Simulation summary

Formula & Space group & System & Functional & Vibrational energy ħω of C in the fixed host (lowest of three modes) [meV] & Vibrational energy ħω of C in the fixed host (middle of three modes) [meV] & Vibrational energy ħω of C in the fixed host (highest of three modes) [meV] \\
\hline
hexagonal molybdenum phosphide & P$\bar{6}$m2 & interstitial carbon (C$_\text{i}$), lowest-energy site, C coordinated by 3 Mo and 6 P & r²SCAN & 47 & 71 & 71 \\
hexagonal niobium nitride & P$\bar{6}$m2 & interstitial carbon (C$_\text{i}$), most stable site: C substituting for N with the N atom pushed out, C with 1 N neighbours, N atoms relaxed off their lattice sites & r²SCAN & 57 & 82 & 150 \\